Q: What does PBEsol give for IrMo₃Rh₄ [Cmm2]?
A: The D(E) averaged from about 0.2 eV below to about 0.2 eV above EF is 0.947 states/eV per atom, the shear modulus (VRH average) is 138.6 GPa, the E_Hill is 360.4 GPa, the Poisson's ratio (Voigt–Reuss–Hill average) is 0.300, the isotropic aggregate VP is 6.109 km/s and the speed of sound (shear waves, polycrystal) is 3.264 km/s.

Q: What does rev-vdW-DF2 give for MoRe₂Te₆ [C2/m] (at 4 GPa)?
A: The D(E) averaged from about 0.2 eV below to about 0.2 eV above EF is 0.496 states/eV per atom.